DFT results

| crystal | symmetry | system | method | remark | result |
|---|---|---|---|---|---|
| ordered HfS1.5Se0.5 | P-3m1, no. 164 | - | r2SCAN+D3(BJ) | - | softest optical mode frequency at q = 0 (negative if unstable) 58.74 cm⁻¹ |
| BaPd2Sn2 | C2/m | +2.4% uniaxial strain along [100] | HSE06 | - | calculated bandgap 0.00 eV |
| MgGeN2 | R-3m | - | PBEsol | doubtful: the gap is so narrow that the bands may be inverted | average electron effective mass 0.17 m₀ |
| AlBN2 | Pmc21 | -1.2% biaxial strain in the (100) plane | PBEsol | - | strain energy 4.988 meV/atom; average in-plane stress (tensile positive) -8.240 GPa |